PBEsol run on GaZnAu4Sc2 (11-20) surface (R-3m), 4.6 Å thick film finished: surface energy = 1.15 J/m2
r2SCAN+rVV10 run on RhMoZr2 (110) surface (Fm-3m), 9.2 Å thick film (remark: doubtful: it includes the strain energy of another functional's geometry) finished: surface energy = 2.44 J/m2
r2SCAN-L run on MoW2NbTe8 (Pmm2), iodine at the tellurium position (next to 1 Nb and 2 W), 1 in every 16 substituted (remark: doubtful: the average over energy may be far from the value at the Fermi level itself, and can even change the other way) finished: density of states within about 0.4 eV of the Fermi level = 0.249 states/eV per atom
PBEsol run on CaMgPd2Ga2 (P-3m1) (remark: doubtful) finished: density of states within about 0.4 eV of the Fermi level = 0.428 states/eV per atom
MACE-MPA-0+D3(BJ) (machine-learned potential) run on TiBe (Pm-3m), zirconium at the titanium position, 1 in every 32 substituted finished: substitution energy = 0.40 eV
MACE-MPA-0 (machine-learned potential) run on Nb2MoVS8 (P-6m2), Se substituting for S (site 2 of 4), 1 in 24 (remark: doubtful: it includes the strain energy of another functional's geometry) finished: substitution energy = 0.20 eV
r2SCAN run on RhMnHf2 (P4/mmm), copper at the manganese position, 1 in every 8 substituted finished: lattice constant a = 3.194 Å, lattice constant c = 6.410 Å, mean distance from the doped site to its 8 nearest neighbours = 2.749 Å, change in volume per atom = 0.527 %
PBEsol run on CuCaP2 (Cmcm) finished: density of states within about 0.2 eV of the Fermi level = 0.251 states/eV per atom
MS-PBEl run on C15 Co2Ti, beryllium at the cobalt position, 25% Be doping finished: density of states within about 0.4 eV of the Fermi level = 0.925 states/eV per atom
PET-OMAD-S (machine-learned potential) run on Hf2CSe (R3m), (11-20) surface, 8.4 Å film finished: surface energy = 2.13 J/m2
PBEsol run on NbTiZr2N4 (P4mm) finished: density of states within about 0.2 eV of the Fermi level = 0.362 states/eV per atom, shear modulus (Hill average) = 164.5 GPa, Young's modulus (Hill average) = 413.4 GPa, elastic constant C11 = 505.0 GPa, elastic constant C12 = 229.6 GPa, elastic constant C13 = 125.2 GPa
r2SCAN run on Al3Ni4Hf (R-3m) finished: lattice constant a = 4.153 Å, lattice constant c = 20.62 Å